Computed values

Ni2ZnPb [Fm-3m], using the Ni2ZnGe cell parameters; revPBE; average DOS within approximately ±0.2 eV of the Fermi level: 0.405 states/eV per atom; mean Fermi velocity ⟨v_F⟩: 7.721 10⁵ m/s; maximum atom-resolved spin moment: 0.000 Bohr magnetons
NiCoB2 [P21/m], uniaxial [100] strain of -1%; LDA (VWN); average DOS within approximately ±0.2 eV of the Fermi level: 0.485 states/eV per atom
B2 AuZn [Pm-3m]; PBE+D4; average DOS within approximately ±0.2 eV of the Fermi level: 0.235 states/eV per atom; mean Fermi velocity ⟨v_F⟩: 15.18 10⁵ m/s
TiTe2 (titanium(IV) telluride), two-dimensional (2D) nanosheet; DFT-LDA; average DOS within approximately ±0.2 eV of the Fermi level: 0.500 states/eV per atom